CuAu-I ordered In0.5Ga0.5As (space group P-4m2, tetragonal), In-on-As antisite defect, alloy with ordered site occupancies, energetically preferred defect structure taken separately for each charge by HSE06 (remark: the spin is unsure; a charge isn't stable at this strain; not checked against measurements) → ε(+2/+1) − E_VBM at -2% biaxial (001) strain -0.156 eV, thermodynamic transition level (+2/+1) relative to the valence band maximum, uniaxial stress along [100] (tetragonal axes) giving -1% strain, energetically preferred orientation -0.037 eV